DFT results

When the neutral point defect Va_{Ge} (site 2 of 2) in ordered Ge0.75Si0.25O2 [No. 10] (48-atom cell, chemical potentials of the pure elements) is calculated with DFT-PBE, the formation energy is 11.05 eV.

We ran DFT (LDA) on Sn2PtSe6 [R-3] (remark: doubtful: it includes the strain energy of another functional's geometry) and found that its E_form is -0.40 eV/atom.

We ran DFT-PBEsol on NbSbF(11-20) surface [No. 160] (7.6 Å slab) and found that its γ_surf is 0.44 J/m2.

Measurements on HfO2 (phase not stated) find an electron affinity of 2.7 eV. We ran DFT-PBE on the (010) surface of monoclinic HfO2 [P21/c] (10.3 Å film) and found that its E_vac − E_CBM is 1.73 eV.

We ran DFT-PBEsol on ordered W0.5Mo0.5(100) surface [No. 65] (9.4 Å slab) and found that its electron work function is 4.15 eV.

We ran PET-OMAD-S (machine-learned potential) on CuPt-ordered Ga2PAs [R3m] and found that its E_form is -0.35 eV/atom.

When SiSeS [Ima2] is calculated with PBE+D3(BJ), the calculated bandgap is 2.01 eV.

We ran DFT-PBEsol on FeNiB2(010) surface [No. 38] (7.1 Å slab) and found that its γ_surf is 3.33 J/m2.